Computed values

MACE-MPA-0 (machine-learned potential) predicts that a neutral Ti vacancy (VTi) (site 1 of 2) in Ti2SnPtS8 (space group P3m1) (36-atom host supercell, chemical potentials taken from the elemental phases) (remark: doubtful: it includes the strain energy of another functional's geometry) has a formation energy of 7.3 eV.

HSE06 hybrid DFT predicts that a neutral Sc vacancy (VSc) in ScRhCoIn (space group F-43m) (32-atom host supercell, chemical potentials taken from the elemental phases) (remark: doubtful: it includes the strain energy of another functional's geometry) has a formation energy of 4.7 eV.

HSE06 hybrid DFT predicts that a neutral Mg vacancy (VMg) (next to 1 Ca, 10 Mg and 1 Zr) in CaMg14Zr (space group P-6m2) (32-atom host supercell, chemical potentials taken from the elemental phases) (remark: doubtful: it includes the strain energy of another functional's geometry) has a formation energy of 0.6 eV.

r²SCAN+D3(BJ)-ATM predicts that the neutral He interstitial (He_{i}) in SrPtWO6 (space group P312) (27-atom host supercell, chemical potentials taken from the elemental phases) has a formation energy of 0.5 eV.

r2SCAN meta-GGA predicts that a neutral Ga vacancy (VGa) (site 4 of 4) in ScGa4Al3N8 (space group Cm) (32-atom host supercell, chemical potentials taken from the elemental phases) has a formation energy of 7.5 eV.

r2SCAN meta-GGA predicts that the neutral Xe interstitial (Xe_{i}) in MgIn2SnO6 (space group R3) (40-atom host supercell, chemical potentials taken from the elemental phases) has a formation energy of 10.4 eV.

HSE06 hybrid DFT predicts that a neutral C interstitial in Mo4Co3 (space group Cmmm) (28-atom cell, Co-rich) (remark: doubtful: it includes the strain energy of another functional's geometry) has a formation energy of 0.6 eV.

HSE06 hybrid DFT gives a neutral Mo vacancy (VMo) (next to 2 S and 4 Te) in WMo3S4Te4 (space group Pmm2) (24-atom host supercell, chemical potentials taken from the elemental phases) (remark: doubtful: it includes the strain energy of another functional's geometry) a formation energy of 4.6 eV.

r2SCAN meta-GGA predicts that a neutral O vacancy in 2H-AgNiO2 (space group P63/mmc) (32-atom cell, from the pure elements) (remark: doubtful: the cells may differ in a second way, such as a distortion that only some of them made, so their differences needn't come from the stated change) has a formation energy of 2.1 eV.

optB88-vdW predicts that a neutral S-on-Sn antisite (next to 3 S and 3 Se) in Sn2Ge2S3Se5 (space group P3m1) (36-atom cell, from the pure elements) has a formation energy of 2.0 eV.

r2SCAN meta-GGA gives a neutral Se vacancy (site 2 of 3) in Y4Se5Te (space group C2/m) (30-atom cell, from the pure elements) a formation energy of 3.5 eV.

mBEEF predicts that a neutral Zr-on-Pd antisite defect (ZrPd) in Zr2Nb2Pd (space group I4/mmm) (25-atom host supercell, chemical potentials taken from the elemental phases) (remark: doubtful: it includes the strain energy of another functional's geometry) has a formation energy of 2.5 eV.